First-principles data

Within RPBE//rev-vdW-DF2, RuCp2 adsorbed on Ru(0001) precovered with 7.5 NH per nm² (1.59 nm² cell) (remark: the same calculation in rev-vdW-DF2 missed its lab check on clean surfaces; it binds differently on the clean surface) is found to have a change in adsorption energy from the clean surface (positive if weaker) of -0.22 eV.